Relaxed structures from a DFT study of these cases:
- Si(NCO)4 adsorbed on a full inhibitor layer of (dimethylamino)trimethylsilane (bound by SiMe3(NMe2) + H* → SiC3H9* + C2H7N; 2.8 per nm²) on amorphous SiO2 with 4.1 OH per nm²
- the reaction O-[C3H9Si]* + Si(NCO)4 → O-Si(NCO)3* + [C3H9Si]NCO at a full inhibitor layer of (dimethylamino)trimethylsilane (bound by SiMe3(NMe2) + H* → SiC3H9* + C2H7N; 2.8 per nm²) on amorphous SiO2 with 4.1 OH per nm²
- the reaction O-H* + Si(NCO)4 → O-Si(NCO)3* + HNCO at a full inhibitor layer of (dimethylamino)trimethylsilane (bound by SiMe3(NMe2) + H* → SiC3H9* + C2H7N; 2.8 per nm²) on amorphous SiO2 with 4.1 OH per nm²
- Si(NCO)4 adsorbed on a full inhibitor layer of (dimethylamino)trimethylsilane (bound by SiMe3(NMe2) + H* → SiC3H9* + C2H7N; 2.8 per nm²), less one molecule per cell, on amorphous SiO2 with 4.1 OH per nm²
- the reaction O-H* + Si(NCO)4 → O-Si(NCO)3* + HNCO at a full inhibitor layer of (dimethylamino)trimethylsilane (bound by SiMe3(NMe2) + H* → SiC3H9* + C2H7N; 2.8 per nm²), less one molecule per cell, on amorphous SiO2 with 4.1 OH per nm²
- the reaction O-[C3H9Si]* + Si(NCO)4 → O-Si(NCO)3* + [C3H9Si]NCO at a full inhibitor layer of (dimethylamino)trimethylsilane (bound by SiMe3(NMe2) + H* → SiC3H9* + C2H7N; 2.8 per nm²), less one molecule per cell, on amorphous SiO2 with 4.1 OH per nm²

They can include metastable forms and reference structures, such as a clean host or a free molecule. Learned potentials proposed many of the starting structures, and made any amorphous part.

A slab (C13H36N4O64Si33), relaxed in r2SCAN+rVV10 with the first 34 atoms held:
150
Lattice="12.0481 0 0 -0.1842 12.0409 0 0 0 30" pbc="T T F"
H 6.495 8.504 6
H 1.397 2.37 6.221
H 5.891 4.253 6.189
H 11.44 11.547 6.235
O 0.269 11.591 6.618
O 0.771 2.226 6.933
O 8.161 3.645 7.092
H 10.633 4.226 7.212
Si 6.606 3.958 7.436
Si 6.571 8.685 7.449
Si 0.771 0.764 7.654
O 7.192 10.182 7.744
H 2.94 4.14 7.884
Si 9.444 3.98 8.027
O 5.941 2.668 8.148
O 7.549 7.546 8.092
O 5.076 8.57 8.086
O 2.237 0.405 8.21
O 6.488 5.182 8.481
O 9.145 0.083 8.704
O 11.695 0.874 8.784
O 9.067 5.368 8.81
O 3.884 10.753 8.875
O 9.703 2.679 8.951
Si 7.654 6.183 8.968
Si 7.948 10.878 9.001
Si 3.326 0.06 9.346
Si 10.2 1.178 9.301
Si 4.285 9.267 9.312
O 8.806 9.659 9.647
O 2.968 8.441 9.835
O 6.863 11.426 10.101
O 5.329 9.28 10.562
O 2.308 11.819 10.685
Si 3.014 4.303 9.327
O 3.049 5.899 9.449
O 4.473 1.16 9.662
Si 5.357 2.515 9.658
O 4.37 3.736 9.994
O 1.79 3.625 10.147
O 7.294 6.459 10.516
Si 2.866 7.02 10.566
O 6.54 2.639 10.765
O 10.335 1.103 10.908
O 1.415 6.776 11.25
Si 9.207 9.472 11.211
O 10.689 10.016 11.475
O 11.732 3.281 11.555
O 4.135 7.037 11.59
Si 1.3 3.33 11.666
O 9.007 7.958 11.72
Si 7.112 11.47 11.719
O 9.035 3.183 11.767
Si 10.449 2.374 11.922
Si 4.967 8.409 11.923
Si 7.593 2.457 11.976
Si 7.663 7.078 11.953
Si 1.994 0.305 12.126
O 7.897 0.875 12.07
O 8.202 10.365 12.092
O 1.97 1.938 12.201
O 0.306 11.845 12.35
O 6.404 7.962 12.531
O 1.711 4.585 12.644
Si 1.179 6.13 12.721
O 3.956 9.285 12.831
Si 11.382 10.646 12.793
O 5.913 11.209 12.783
O 7.968 5.928 13.038
O 11.713 6.147 13.295
O 2.731 11.643 13.267
O 10.706 1.871 13.425
O 0.199 9.401 13.364
O 7.051 2.853 13.453
O 1.932 7.219 13.686
O 10.308 11.304 13.828
Si 3.346 10.294 13.938
Si 1.119 8.494 14.333
Si 5.932 11.301 14.429
Si 10.219 0.746 14.481
Si 8.396 5.999 14.607
O 9.704 6.953 14.733
O 6.09 0.825 14.826
O 8.67 1.117 14.806
Si 7.267 1.923 14.784
H 4.251 3.286 14.841
Si 11.254 6.528 14.831
H 5.091 4.837 14.9
O 2.256 9.511 14.869
O 4.517 10.717 14.949
H 1.916 1.688 15.121
H 6.44 7.029 15.071
O 7.133 10.51 15.133
O 8.895 4.579 15.212
O 4.58 7.51 15.168
O 0.095 7.792 15.377
H 0.978 3.154 15.461
C 4.577 4.09 15.508
O 7.179 6.576 15.494
H 8.233 4.035 15.687
O 11.027 0.829 15.849
O 11.516 5.295 15.846
C 1.44 2.273 15.913
H 3.672 4.545 15.92
H 10.753 4.696 15.873
O 7.085 2.865 16.09
C 3.83 7.356 16.05
H 9.377 8.611 16.259
H 10.034 10.251 16.26
H 2.234 2.62 16.578
C 9.321 9.582 16.746
Si 7.609 10.277 16.726
H 1.242 11.154 16.704
Si 0.206 1.264 16.867
Si 5.677 3.421 16.854
N 3.018 7.17 16.908
H 4.576 1.2 17.085
H 6.477 8.111 17.199
H 8.557 0.536 17.316
H 5.354 9.487 17.295
C 6.365 9.143 17.533
C 0.801 11.742 17.514
H 6.822 0.351 17.605
H 6.765 5.526 17.579
C 4.828 2.03 17.749
C 7.601 11.887 17.662
H 9.635 9.456 17.787
H 11.066 3.185 17.89
H 0.067 11.114 18.025
C 6.254 4.698 18.07
H 3.895 2.398 18.186
H 1.598 11.981 18.223
C 11.491 2.245 18.251
O 10.522 6.862 18.319
C 11.644 7.165 18.358
N 0.735 7.538 18.429
Si 2.399 7.337 18.476
H 5.427 1.644 18.575
H 5.409 5.11 18.629
H 6.483 9.165 18.619
H 10.689 1.679 18.731
H 7.792 11.672 18.718
H 6.938 4.249 18.794
H 0.185 2.488 19.015
N 3.098 8.657 19.252
C 3.476 9.796 19.275
N 2.804 5.952 19.362
O 3.863 10.89 19.363
C 2.587 4.793 19.593
O 2.427 3.671 19.864

A slab (C13H36N4O64Si33), relaxed in r2SCAN+rVV10 with the first 34 atoms held:
150
Lattice="12.0481 0 0 -0.1842 12.0409 0 0 0 30" pbc="T T F"
H 6.495 8.504 6
H 1.397 2.37 6.221
H 5.891 4.253 6.189
H 11.44 11.547 6.235
O 0.269 11.591 6.618
O 0.771 2.226 6.933
O 8.161 3.645 7.092
H 10.633 4.226 7.212
Si 6.606 3.958 7.436
Si 6.571 8.685 7.449
Si 0.771 0.764 7.654
O 7.192 10.182 7.744
H 2.94 4.14 7.884
Si 9.444 3.98 8.027
O 5.941 2.668 8.148
O 7.549 7.546 8.092
O 5.076 8.57 8.086
O 2.237 0.405 8.21
O 6.488 5.182 8.481
O 9.145 0.083 8.704
O 11.695 0.874 8.784
O 9.067 5.368 8.81
O 3.884 10.753 8.875
O 9.703 2.679 8.951
Si 7.654 6.183 8.968
Si 7.948 10.878 9.001
Si 3.326 0.06 9.346
Si 10.2 1.178 9.301
Si 4.285 9.267 9.312
O 8.806 9.659 9.647
O 2.968 8.441 9.835
O 6.863 11.426 10.101
O 5.329 9.28 10.562
O 2.308 11.819 10.685
Si 3.011 4.308 9.328
O 3.043 5.903 9.455
O 4.473 1.161 9.663
Si 5.358 2.517 9.658
O 4.368 3.737 9.991
O 1.785 3.643 10.155
O 7.326 6.456 10.527
Si 2.856 7.023 10.573
O 6.548 2.652 10.757
O 10.334 1.103 10.909
Si 9.218 9.488 11.205
O 1.402 6.774 11.258
O 10.696 10.062 11.419
O 11.751 3.262 11.588
O 4.127 7.04 11.595
Si 1.318 3.339 11.678
O 9.027 7.977 11.733
Si 7.116 11.471 11.717
O 9.051 3.178 11.771
Si 10.459 2.359 11.94
Si 4.974 8.406 11.922
Si 7.601 2.464 11.969
Si 7.689 7.084 11.964
Si 2.015 0.334 12.121
O 7.889 0.879 12.062
O 8.217 10.376 12.091
O 2.03 1.966 12.202
O 0.302 11.939 12.322
O 6.41 7.951 12.527
O 1.719 4.598 12.658
Si 1.173 6.136 12.737
Si 11.408 10.701 12.721
O 5.922 11.187 12.776
O 3.975 9.273 12.851
O 8.014 5.956 13.071
O 0.317 9.479 13.186
O 2.747 11.654 13.25
O 10.7 1.847 13.444
O 7.059 2.865 13.444
O 11.723 6.108 13.375
O 1.906 7.254 13.681
O 10.327 11.284 13.792
Si 3.368 10.313 13.935
Si 1.131 8.588 14.249
Si 5.948 11.288 14.423
Si 10.198 0.708 14.481
H 4.21 2.787 14.703
H 4.787 4.457 14.705
Si 8.376 6.026 14.656
O 6.084 0.817 14.785
O 8.651 1.103 14.782
Si 7.256 1.916 14.765
Si 11.308 6.624 14.877
O 9.738 6.885 14.858
O 2.264 9.552 14.856
O 4.532 10.723 14.949
H 6.415 7.109 15.033
O 7.142 10.501 15.138
C 4.376 3.663 15.334
O 8.774 4.621 15.347
O 0.013 8.022 15.266
H 1.893 1.2 15.378
O 7.179 6.731 15.479
O 4.319 7.13 15.492
H 3.396 3.986 15.693
H 8.062 4.043 15.699
H 1.102 2.731 15.776
O 10.949 0.735 15.876
O 11.858 5.593 16.019
C 3.353 6.751 16.029
O 7.009 2.849 16.071
C 1.469 1.791 16.197
H 9.905 9.846 16.237
H 9.067 8.325 16.542
N 2.378 6.348 16.586
H 0.799 10.6 16.651
Si 5.511 3.27 16.756
Si 7.524 10.249 16.761
H 2.285 2.018 16.882
C 9.145 9.363 16.854
Si 0.088 0.851 17.016
H 6.019 8.312 17.134
H 4.66 0.967 17.214
H 9.364 5.199 17.192
Si 0.86 5.926 17.212
H 8.786 0.389 17.295
H 6.213 5.592 17.296
H 7.038 0.491 17.503
H 5.185 9.838 17.455
C 0.456 11.185 17.506
C 6.134 9.308 17.56
C 7.719 11.885 17.63
C 4.878 1.865 17.796
C 5.828 4.733 17.847
H 9.484 9.384 17.893
H 11.695 10.636 17.993
N 1.057 4.516 18.117
N 9.499 5.658 18.091
H 10.997 2.696 18.235
N 0.384 7.198 18.204
H 1.288 11.247 18.213
H 3.96 2.176 18.3
H 4.9 5.04 18.34
C 11.371 1.701 18.481
H 5.589 1.608 18.583
H 6.536 4.478 18.639
C 8.663 6.353 18.63
H 6.343 9.185 18.625
H 7.827 11.693 18.702
H 10.528 1.105 18.838
C 1.658 3.936 18.979
C 11.644 7.701 18.957
H 0.026 1.791 19.312
O 7.961 7.037 19.259
O 10.93 8.245 19.698
O 2.208 3.313 19.797

A slab (C12H35N3O63Si33), relaxed in r2SCAN+rVV10 with the first 34 atoms held:
146
Lattice="12.0481 0 0 -0.1842 12.0409 0 0 0 30" pbc="T T F"
H 6.495 8.504 6
H 1.397 2.37 6.221
H 5.891 4.253 6.189
H 11.44 11.547 6.235
O 0.269 11.591 6.618
O 0.771 2.226 6.933
O 8.161 3.645 7.092
H 10.633 4.226 7.212
Si 6.606 3.958 7.436
Si 6.571 8.685 7.449
Si 0.771 0.764 7.654
O 7.192 10.182 7.744
H 2.94 4.14 7.884
Si 9.444 3.98 8.027
O 5.941 2.668 8.148
O 7.549 7.546 8.092
O 5.076 8.57 8.086
O 2.237 0.405 8.21
O 6.488 5.182 8.481
O 9.145 0.083 8.704
O 11.695 0.874 8.784
O 9.067 5.368 8.81
O 3.884 10.753 8.875
O 9.703 2.679 8.951
Si 7.654 6.183 8.968
Si 7.948 10.878 9.001
Si 3.326 0.06 9.346
Si 10.2 1.178 9.301
Si 4.285 9.267 9.312
O 8.806 9.659 9.647
O 2.968 8.441 9.835
O 6.863 11.426 10.101
O 5.329 9.28 10.562
O 2.308 11.819 10.685
Si 3.01 4.304 9.328
O 3.037 5.9 9.457
O 4.472 1.161 9.663
Si 5.358 2.516 9.659
O 4.368 3.737 9.991
O 1.785 3.635 10.155
O 7.32 6.465 10.521
Si 2.859 7.022 10.572
O 6.545 2.648 10.761
O 10.332 1.104 10.908
Si 9.214 9.487 11.206
O 1.407 6.78 11.265
O 10.692 10.06 11.425
O 11.745 3.263 11.586
O 4.131 7.037 11.593
Si 1.312 3.332 11.677
O 9.031 7.976 11.732
Si 7.113 11.471 11.718
O 9.042 3.175 11.788
Si 10.453 2.359 11.942
Si 4.98 8.401 11.922
Si 7.592 2.457 11.979
Si 7.694 7.081 11.96
Si 2.013 0.327 12.122
O 7.895 0.875 12.059
O 8.209 10.371 12.093
O 2.022 1.959 12.206
O 0.301 11.928 12.322
O 6.415 7.945 12.528
O 1.716 4.591 12.657
Si 1.169 6.127 12.733
Si 11.409 10.691 12.725
O 5.919 11.202 12.781
O 3.981 9.262 12.858
O 8.028 5.934 13.036
O 0.318 9.466 13.188
O 11.71 6.107 13.349
O 2.741 11.639 13.251
O 10.711 1.836 13.438
O 7.028 2.839 13.45
O 1.898 7.231 13.7
O 10.339 11.273 13.807
Si 3.365 10.301 13.937
Si 1.122 8.571 14.255
Si 5.943 11.29 14.429
Si 10.204 0.705 14.478
Si 8.423 5.874 14.612
O 6.09 0.811 14.825
O 8.654 1.084 14.772
Si 7.265 1.912 14.781
H 4.215 2.898 14.872
H 4.849 4.548 14.894
Si 11.298 6.597 14.859
O 9.723 6.822 14.87
O 2.262 9.532 14.858
O 4.526 10.72 14.953
O 8.92 4.421 15.098
H 6.406 6.788 15.102
O 7.136 10.486 15.131
H 1.919 1.14 15.325
O -0.015 8.007 15.259
C 4.439 3.751 15.519
O 7.195 6.422 15.512
O 4.32 7.13 15.579
H 1.187 2.694 15.745
H 8.318 3.95 15.702
O 10.955 0.753 15.875
H 3.487 4.092 15.933
O 11.901 5.564 15.977
O 7.071 2.824 16.109
C 3.326 6.847 16.122
C 1.524 1.738 16.153
H 9.91 9.741 16.154
H 9.043 8.253 16.544
H 0.726 10.555 16.597
N 2.315 6.586 16.704
Si 7.548 10.212 16.737
H 2.357 1.93 16.831
C 9.156 9.301 16.81
Si 5.626 3.267 16.871
Si 0.125 0.836 16.983
H 6.1 8.24 17.098
H 4.744 0.962 17.243
Si 0.838 5.925 17.208
H 8.84 0.32 17.303
H 5.216 9.732 17.443
H 7.095 0.455 17.508
H 6.374 5.547 17.509
C 6.183 9.234 17.54
C 0.446 11.155 17.464
C 7.762 11.83 17.632
H 9.527 9.358 17.837
C 4.96 1.838 17.859
N 1.179 4.489 18.031
C 6.021 4.658 18.032
H 11.682 10.646 17.986
H 1.309 11.182 18.136
H 11.092 2.7 18.212
N 0.103 7 18.267
H 4.033 2.143 18.352
C 11.456 1.703 18.464
H 5.127 4.923 18.605
H 6.395 9.108 18.605
H 5.65 1.546 18.653
H 7.864 11.624 18.702
H 10.611 1.122 18.84
H 6.786 4.354 18.751
C 1.763 3.955 18.933
C 11.694 7.828 18.996
H 0.129 1.789 19.28
O 11.24 8.62 19.721
O 2.305 3.375 19.785

A slab (C13H36N4O64Si33), relaxed in r2SCAN+rVV10 with the first 34 atoms held:
150
Lattice="12.0481 0 0 -0.1842 12.0409 0 0 0 30" pbc="T T F"
H 6.495 8.504 6
H 1.397 2.37 6.221
H 5.891 4.253 6.189
H 11.44 11.547 6.235
O 0.269 11.591 6.618
O 0.771 2.226 6.933
O 8.161 3.645 7.092
H 10.633 4.226 7.212
Si 6.606 3.958 7.436
Si 6.571 8.685 7.449
Si 0.771 0.764 7.654
O 7.192 10.182 7.744
H 2.94 4.14 7.884
Si 9.444 3.98 8.027
O 5.941 2.668 8.148
O 7.549 7.546 8.092
O 5.076 8.57 8.086
O 2.237 0.405 8.21
O 6.488 5.182 8.481
O 9.145 0.083 8.704
O 11.695 0.874 8.784
O 9.067 5.368 8.81
O 3.884 10.753 8.875
O 9.703 2.679 8.951
Si 7.654 6.183 8.968
Si 7.948 10.878 9.001
Si 3.326 0.06 9.346
Si 10.2 1.178 9.301
Si 4.285 9.267 9.312
O 8.806 9.659 9.647
O 2.968 8.441 9.835
O 6.863 11.426 10.101
O 5.329 9.28 10.562
O 2.308 11.819 10.685
Si 3.004 4.304 9.324
O 3.039 5.898 9.472
O 4.476 1.157 9.661
Si 5.357 2.516 9.668
O 4.355 3.729 9.992
O 1.759 3.631 10.119
O 7.29 6.464 10.511
Si 2.862 7.028 10.578
O 6.506 2.645 10.821
O 10.331 1.096 10.901
Si 9.179 9.466 11.22
O 1.414 6.803 11.275
O 10.669 9.985 11.485
Si 1.283 3.329 11.638
O 11.714 3.279 11.578
O 4.122 7.055 11.61
O 8.992 7.953 11.738
Si 7.102 11.492 11.719
O 9.028 3.179 11.75
Si 10.431 2.358 11.922
Si 4.98 8.413 11.933
Si 7.594 2.459 12.012
Si 7.657 7.057 11.961
Si 1.954 0.306 12.099
O 7.919 0.882 12.07
O 1.959 1.936 12.15
O 8.17 10.363 12.098
O 0.26 11.855 12.29
O 6.406 7.943 12.532
O 1.717 4.58 12.614
Si 1.19 6.121 12.73
Si 11.417 10.606 12.769
O 5.876 11.315 12.768
O 4.016 9.292 12.893
O 7.973 5.867 12.993
O 2.647 11.619 13.246
O 11.72 6.119 13.309
O 0.316 9.388 13.265
O 10.69 1.793 13.4
O 7.132 2.832 13.535
O 1.939 7.172 13.735
Si 3.326 10.32 13.94
O 10.39 11.213 13.879
Si 1.152 8.492 14.322
H 0.631 2.624 14.376
Si 5.886 11.372 14.418
Si 10.293 0.666 14.49
Si 8.578 5.654 14.478
O 9.315 4.2 14.555
H 3.495 4.48 14.551
H 5.217 4.187 14.702
O 8.742 0.972 14.84
H 2.24 2.025 14.786
H 4.589 5.84 14.797
Si 11.269 6.558 14.821
O 9.684 6.821 14.78
O 6.18 0.863 14.913
Si 7.415 1.894 14.851
O 2.288 9.486 14.883
O 4.429 10.904 14.934
H 10.126 4.18 15.083
C 4.396 4.802 15.079
O 6.979 10.409 15.079
C 1.334 2.474 15.195
O 0.041 7.873 15.335
H 1.582 3.465 15.573
O 7.448 5.869 15.604
O 11.159 0.84 15.823
O 11.621 5.292 15.8
H 6.922 5.133 15.929
H 5.856 7.555 15.977
O 7.349 2.78 16.223
H 4.615 8.804 16.244
H 1.594 11.366 16.26
H 8.832 8.278 16.412
Si 0.504 1.433 16.505
C 5.567 8.404 16.596
Si 6.867 9.733 16.616
H 11.581 5.502 16.743
H 3.031 2.432 16.901
Si 4.129 4.627 16.91
H 1.822 5.463 16.94
H 9.309 9.894 16.935
H 4.756 2.246 17.118
C 8.553 9.113 17.053
C 1.299 12.012 17.088
H 2.962 6.772 17.245
C 3.896 2.852 17.406
C 2.739 5.726 17.472
H 2.393 0.27 17.613
H 5.41 8.052 17.617
H 5.26 11.371 17.559
Si 7.952 2.741 17.72
H 11.35 3.251 17.679
N 5.585 5.138 17.73
C 6.278 11.054 17.798
H 0.694 11.415 17.775
H 6.914 11.938 17.789
N 9.058 1.489 17.869
C 0.081 2.538 17.951
N 8.728 4.211 18.019
H 8.584 8.769 18.09
H 0.971 3.109 18.228
C 9.51 5.099 18.157
C 9.655 0.569 18.347
O 10.281 5.972 18.283
H 3.738 2.748 18.481
H 2.552 5.64 18.545
C 6.208 5.856 18.458
H 11.802 1.994 18.838
H 6.273 10.663 18.819
O 10.082 11.717 18.779
N 6.774 2.493 18.895
O 6.875 6.512 19.162
C 6.057 2.912 19.762
O 5.339 3.259 20.609

A slab (C9H27N3O63Si32), relaxed in r2SCAN+rVV10 with the first 34 atoms held:
134
Lattice="12.0481 0 0 -0.1842 12.0409 0 0 0 30" pbc="T T F"
H 6.495 8.504 6
H 1.397 2.37 6.221
H 5.891 4.253 6.189
H 11.44 11.547 6.235
O 0.269 11.591 6.618
O 0.771 2.226 6.933
O 8.161 3.645 7.092
H 10.633 4.226 7.212
Si 6.606 3.958 7.436
Si 6.571 8.685 7.449
Si 0.771 0.764 7.654
O 7.192 10.182 7.744
H 2.94 4.14 7.884
Si 9.444 3.98 8.027
O 5.941 2.668 8.148
O 7.549 7.546 8.092
O 5.076 8.57 8.086
O 2.237 0.405 8.21
O 6.488 5.182 8.481
O 9.145 0.083 8.704
O 11.695 0.874 8.784
O 9.067 5.368 8.81
O 3.884 10.753 8.875
O 9.703 2.679 8.951
Si 7.654 6.183 8.968
Si 7.948 10.878 9.001
Si 3.326 0.06 9.346
Si 10.2 1.178 9.301
Si 4.285 9.267 9.312
O 8.806 9.659 9.647
O 2.968 8.441 9.835
O 6.863 11.426 10.101
O 5.329 9.28 10.562
O 2.308 11.819 10.685
Si 3.011 4.303 9.327
O 3.042 5.898 9.465
O 4.473 1.159 9.66
Si 5.357 2.514 9.66
O 4.369 3.736 9.992
O 1.784 3.623 10.14
O 7.292 6.464 10.511
Si 2.864 7.025 10.575
O 6.526 2.634 10.788
O 10.339 1.094 10.902
Si 9.176 9.469 11.222
O 1.418 6.79 11.27
O 10.656 10.006 11.503
O 11.722 3.284 11.556
O 4.127 7.051 11.603
O 9.041 3.172 11.742
Si 1.289 3.326 11.656
O 9 7.953 11.735
Si 7.098 11.488 11.719
Si 10.45 2.359 11.92
Si 4.983 8.408 11.933
Si 7.605 2.452 11.978
Si 7.667 7.057 11.959
Si 1.96 0.299 12.106
O 7.927 0.875 12.063
O 8.155 10.351 12.101
O 1.951 1.931 12.185
O 0.269 11.845 12.299
O 6.411 7.937 12.53
O 1.704 4.576 12.637
Si 1.182 6.121 12.729
Si 11.403 10.62 12.791
O 5.873 11.32 12.77
O 4.021 9.278 12.902
O 7.996 5.869 12.987
O 2.662 11.604 13.241
O 11.706 6.136 13.295
O 0.274 9.387 13.303
O 10.736 1.816 13.404
O 7.099 2.838 13.48
O 1.925 7.182 13.727
Si 3.326 10.304 13.949
O 10.391 11.251 13.903
Si 1.134 8.487 14.336
Si 5.884 11.368 14.42
Si 10.298 0.712 14.502
O 9.351 4.153 14.487
Si 8.599 5.599 14.462
O 8.739 1.03 14.823
Si 7.392 1.916 14.797
Si 11.28 6.524 14.829
O 9.687 6.76 14.834
O 6.182 0.86 14.914
H 2.067 1.486 14.851
O 2.273 9.486 14.887
O 4.436 10.879 14.944
H 10.195 4.118 14.959
H 1.187 3.004 15.097
O 6.986 10.416 15.083
H 5.835 7.643 15.369
O 0.038 7.843 15.355
C 1.647 2.153 15.605
O 7.439 5.699 15.584
H 6.911 4.902 15.691
O 11.685 5.221 15.735
O 11.116 0.906 15.859
O 7.282 2.877 16.112
H 2.483 2.534 16.197
C 5.655 8.169 16.307
H 4.624 8.529 16.318
H 8.919 8.294 16.351
Si 6.836 9.59 16.538
H 1.274 11.079 16.591
Si 0.44 1.282 16.717
H 11.604 5.335 16.688
C 8.547 9.072 17.016
H 9.242 9.914 16.968
H 5.769 7.437 17.11
C 0.954 11.745 17.395
H 5.063 10.993 17.549
Si 7.508 2.765 17.704
H 11.309 3.221 17.699
C 6.094 10.745 17.809
H 6.653 11.677 17.904
O 9.92 5.797 18.033
H 8.569 8.682 18.036
H 0.214 11.216 17.998
H 1.825 11.948 18.02
N 8.538 1.493 18.066
C 11.975 2.446 18.086
C 9.072 4.999 18.126
N 8.187 4.205 18.284
C 9.222 0.593 18.454
C 4.916 2.127 18.533
N 6.031 2.568 18.492
H 0.807 2.939 18.507
O 3.823 1.737 18.635
H 6.083 10.265 18.791
O 9.705 11.756 18.825
H 11.465 1.938 18.905

A molecule (C4H9NOSi), relaxed in r2SCAN+rVV10:
16
C4H9NOSi
Si -0.009 -0.078 -0.025
C -0.357 -1.855 0.395
H -0.545 -1.979 1.463
H -1.236 -2.216 -0.143
H 0.486 -2.494 0.127
C -1.406 1.028 0.511
H -1.185 2.076 0.298
H -1.596 0.935 1.582
H -2.328 0.769 -0.015
C 0.352 0.124 -1.838
H 0.584 1.162 -2.082
H -0.51 -0.176 -2.439
H 1.201 -0.49 -2.141
O 2.959 1.734 2.02
C 2.178 1.083 1.437
N 1.412 0.379 0.85
